Formula  Symmetry  Case  Theory  Result
InAuRb2Br4  P2/m, No. 10  -  DFT-HSE06  calculated minimum direct band gap 3.501 eV
Cd3Zn3Se2Te4  P3m1, No. 156  -  DFT-r2SCAN  formation enthalpy -0.58 eV atom⁻¹
Al3Li2NiY3  P-62m, No. 189  -  vdW-DF-cx  density of electronic states g(E) within roughly 0.2 eV on either side of the Fermi level 0.967 states/eV per atom; maximum local spin moment 0.000 Bohr magnetons
InNaSiF6  P312, No. 149  -  DFT-r2SCAN  mass per unit volume 3.200 g/cm^3; average nearest-neighbor distance 1.883 Å; a 5.485 Å; c 5.573 Å
SnAuBa  P-6m2, No. 187  -  DFT-PBEsol  density of electronic states g(E) within roughly 0.2 eV on either side of the Fermi level 0.511 states/eV per atom; mean carrier speed at the Fermi energy 4.798 10⁵ m/s; polycrystalline shear modulus in the Voigt-Reuss-Hill approximation 19.13 GPa; Hill Young's modulus EH 49.78 GPa; second-order elastic constant C11 99.31 GPa; second-order elastic constant C12 46.51 GPa
HfBaN2  P4/nmm, No. 129  -  DFT-r2SCAN  average volume per atom 17.9 A^3/atom
anti-ReO3 Cu3N  -  +2.25% (001) biaxial strain  PBEsol+U  E_strain 11.32 meV atom⁻¹; mean in-plane normal stress in the tension-positive convention 5.911 GPa
LuSeCl  F-43m, No. 216  -  DD-r2SCANH  absorption edge at α = 10 μm⁻¹ 4.571 eV; reflectance (589 nm) 15.97 %; n(589 nm) 2.331; k at 589 nm 0.000; n(193 nm) 3.023; k at 193 nm 1.610